compound, symmetry, system, method, semi-local DFT electron affinity (EA) [eV], E_vac − E_VBM (semilocal DFT) [eV]
scheelite-type strontium molybdate(VI), I4_1/a, (001) surface plane, r2SCAN+rVV10, 3.34, 7.48